First-principles data

θ-aluminum(III) oxide (space group C2/m, no. 12), [001] axis strained uniaxially by +2.4% by rigid-ion Morse (force field) -> total energy per atom referenced to zero strain 2.807 meV per atom, uniaxial stress (tension positive) 3.732 GPa
Ti3TlC (space group Pm-3m) by optB88-vdW -> average DOS within approximately ±0.2 eV of the Fermi level 0.871 states/eV per atom
ZnSnH₆ (zinc tin hydride) (space group Imma, no. 74) by PBEsol (remark: doubtful: it includes the strain energy of another functional's geometry) -> formation energy from the elements 0.2 eV atom⁻¹
C₂Si₃ (space group Cm, no. 8), ε = -3.6% along [100], all other strain components zero by non-SCC DFTB (tight binding) -> total energy per atom referenced to zero strain 8.536 meV per atom, uniaxial stress (tension positive) -6.266 GPa